Compound, Space group, System, Theory, Remark, Result
BaBiFMn, P4/nmm, "gap: HSE06, wavelength: 193, thickness: 500", "r2SCAN with independent particles and HSE06's gap, where absorption reaches 1 per μm", -, photon energy at which the absorption coefficient reaches 1 μm⁻¹ 1.44 eV
Al22GdO34, P-1, -, "r2SCAN with independent particles and HSE06's gap, where absorption reaches 1 per μm", "by direct transitions alone, 0.13 eV above the indirect gap", photon energy at which the absorption coefficient reaches 1 μm⁻¹ 1.62 eV
AuO3Se, P-1, -, "r2SCAN with independent particles and HSE06's gap, where absorption reaches 1 per μm", "by direct transitions alone, 0.29 eV above the indirect gap", photon energy at which the absorption coefficient reaches 1 μm⁻¹ 2.80 eV
double perovskite MnNiO6Sc2, -, "gap: own, wavelength: 413, thickness: 200", "r2SCAN+U with independent particles and r2SCAN+U's gap, where absorption reaches 1 per μm", "by direct transitions alone, 0.19 eV above the indirect gap", photon energy at which the absorption coefficient reaches 1 μm⁻¹ 2.33 eV
Cr8O21, P-1, -, "r2SCAN+U with independent particles and r2SCAN+U's gap, where absorption reaches 1 per μm", "by direct transitions alone, 0.06 eV above the indirect gap", photon energy at which the absorption coefficient reaches 1 μm⁻¹ 1.57 eV
O9Ti2V4, P-3c1, "gap: HSE06, wavelength: 540, thickness: 500", "r2SCAN+U with independent particles and HSE06's gap, where absorption reaches 1 per μm", -, photon energy at which the absorption coefficient reaches 1 μm⁻¹ 1.64 eV
InNaO8W2, P2/c, "gap: HSE06, wavelength: 589, thickness: 500", "r2SCAN with independent particles and HSE06's gap, where absorption reaches 1 per μm", "by direct transitions alone, 0.05 eV above the indirect gap", photon energy at which the absorption coefficient reaches 1 μm⁻¹ 4.88 eV
Sr3V5O12, Ia-3d, "gap: own, wavelength: 700, thickness: 500", "r2SCAN+U with independent particles and r2SCAN+U's gap, where absorption reaches 1 per μm", -, photon energy at which the absorption coefficient reaches 1 μm⁻¹ 0.45 eV
SSeZn2, P-4m2, -, "r2SCAN with independent particles and HSE06's gap, where absorption reaches 1 per μm", -, photon energy at which the absorption coefficient reaches 1 μm⁻¹ 2.73 eV
Se2Te, C2, -, "r2SCAN with independent particles and HSE06's gap, where absorption reaches 1 per μm", -, photon energy at which the absorption coefficient reaches 1 μm⁻¹ 0.83 eV
Ga2SSe, P3m1, -, "r2SCAN with independent particles and HSE06's gap, where absorption reaches 1 per μm", "by direct transitions alone, 0.94 eV above the indirect gap", photon energy at which the absorption coefficient reaches 1 μm⁻¹ 2.48 eV
Ga8GeO14, Pmc21, -, "r2SCAN with independent particles and HSE06's gap, where absorption reaches 1 per μm", 0.49 eV above the gap, photon energy at which the absorption coefficient reaches 1 μm⁻¹ 3.88 eV
alpha-O3SiSr, C2/c, "gap: HSE06, wavelength: 589, thickness: 500", "r2SCAN with independent particles and HSE06's gap, where absorption reaches 1 per μm", "by direct transitions alone, 0.69 eV above the indirect gap", photon energy at which the absorption coefficient reaches 1 μm⁻¹ 7.14 eV
Ga3AlN4, Pm, -, "an independent-particle absorption spectrum (r2SCAN, shifted to G0W0's gap)", -, photon energy at which the absorption coefficient reaches 1 μm⁻¹ 4.17 eV; theoretical absorption onset relative to the band gap 0.04 eV; Δn at 589 nm 0.028; n at 589 nm 2.17
Sr3Ru2O9, P-1, -, "r2SCAN with independent particles and HSE06's gap, where absorption reaches 1 per μm", "by direct transitions alone, 0.03 eV above the indirect gap", photon energy at which the absorption coefficient reaches 1 μm⁻¹ 1.79 eV
O3SrTi, Amm2, -, "r2SCAN with independent particles and HSE06's gap, where absorption reaches 1 per μm", "by direct transitions alone, 0.49 eV above the indirect gap", photon energy at which the absorption coefficient reaches 1 μm⁻¹ 3.92 eV
Ba2In2O5, Ima2, "gap: own, wavelength: 589, thickness: 500", "r2SCAN with independent particles and r2SCANh's gap, where absorption reaches 1 per μm", 0.82 eV above the gap, photon energy at which the absorption coefficient reaches 1 μm⁻¹ 2.95 eV
Al5In3O12, Ia-3d, -, "r2SCAN with independent particles and HSE06's gap, where absorption reaches 1 per μm", "by direct transitions alone, 0.61 eV above the indirect gap", photon energy at which the absorption coefficient reaches 1 μm⁻¹ 4.87 eV
Al2GeO4, Ama2, "gap: HSE06, wavelength: 589, thickness: 500", "r2SCAN with independent particles and HSE06's gap, where absorption reaches 1 per μm", "by direct transitions alone, 0.11 eV above the indirect gap", photon energy at which the absorption coefficient reaches 1 μm⁻¹ 5.43 eV
BeCu2GeSe4, I-4, -, "r2SCAN with independent particles and HSE06's gap, where absorption reaches 1 per μm", "by direct transitions alone, 0.17 eV above the indirect gap", photon energy at which the absorption coefficient reaches 1 μm⁻¹ 1.70 eV
Al2Ba3Sb4, Pnma, "gap: own, wavelength: 589, thickness: 500", "r2SCAN with independent particles and HSEsol's gap, where absorption reaches 1 per μm", "by direct transitions alone, 0.29 eV above the indirect gap", photon energy at which the absorption coefficient reaches 1 μm⁻¹ 1.30 eV
SSb2Te2, R-3m, -, "an independent-particle absorption spectrum (r2SCAN+rVV10, shifted to G0W0's gap)", 0.37 eV above the gap, photon energy at which the absorption coefficient reaches 1 μm⁻¹ 0.86 eV
V9O17, P-1, -, "r2SCAN+U with independent particles and r2SCAN+U's gap, where absorption reaches 1 per μm", "by direct transitions alone, 0.29 eV above the indirect gap", photon energy at which the absorption coefficient reaches 1 μm⁻¹ 0.34 eV
Ca3Cr2O7, Cmc21, -, "r2SCAN+U with independent particles and r2SCAN+U's gap, where absorption reaches 1 per μm", -, photon energy at which the absorption coefficient reaches 1 μm⁻¹ 1.01 eV